DFT results

HISS run on In3PAs2 [P-3m1], (10-10) surface, 6.8 Å film finished: electron work function = 4.36 eV
r²SCAN run on Hf₂NiSi₂ [P4/mbm, #127], (1 0 0)-oriented surface, film thickness 6.1 Å (remark: doubtful: the gap is so narrow that the bands may be crossed or inverted) finished: calculated smallest direct gap = 0.250 eV
r²SCAN run on BaTi₄O₆ [P4/mmm, #123], Mn_Ti (4-fold site), 1 out of 12 finished: electronic density of states near the Fermi level (within about 0.4 eV) = 0.337 states/eV per atom, spin polarisation of the electronic states near the Fermi level = -12.13 %, M_tot per cell = 1.164 Bohr magnetons, maximum spin magnetic moment on a single atom = 2.204 Bohr magnetons
SevenNet-0 (machine-learned potential) run on PdZn₈ [I4/mmm, #139], (1 0 0)-oriented surface, film thickness 8.1 Å finished: surface energy σ = 0.88 J/m2